Computed values

Crystal & Space group & Method & Remark & Enthalpy of mixing ΔH_mix from the Amm2 end members Sr2PdNiAs4 and Ca2PdNiAs4 [meV/atom] \\
\hline
SrCaPdNiAs4 & P1, #1 & DFT (LDA) & doubtful: it includes the strain energy of another functional's geometry & 3.250 \\